Computed values

1. gaseous W(PH3), name: (phosphine)tungsten: ωB97M-V//ωB97X-D3(BJ) (remark: a ground state's spin is unsure) W(6s) character of the hole left by vertical ionisation 84 %, W(5d) character of the hole left by vertical ionisation 6 %, proportion of the orbital losing an electron on vertical ionization that is not described by the free atoms' occupied shells 5 %, r.m.s. radius of the orbital that loses an electron on vertical ionisation 2.1 Å
2. gaseous W(OMe), name: methoxotungsten: ωB97M-V//ωB97X-D3(BJ) (remark: a ground state's spin is unsure) W(6s) character of the hole left by vertical ionisation 85 %, W(5d) character of the hole left by vertical ionisation 11 %, r.m.s. radius of the orbital that loses an electron on vertical ionisation 1.9 Å